Calculations on tetragonal RhIrCu (P4/nmm, #129) with DFT (r2SCAN) yield an electric field gradient Vzz at Rh of 0.93 ×10²¹ V/m², an asymmetry parameter of the electric field gradient at Rh of 0.00, an electric field gradient Vzz at Cu of 0.34 ×10²¹ V/m², an asymmetry parameter of the electric field gradient at Cu of 0.00, a magnitude of the Cu quadrupole coupling constant of 1.80 MHz and a frequency of the uppermost Cu NQR line of 0.901 MHz.

With r2SCAN+rVV10, we obtain for monoclinic ZnSbO2Cl (P2_1/m, #11) a CBM effective mass of 0.67 m₀.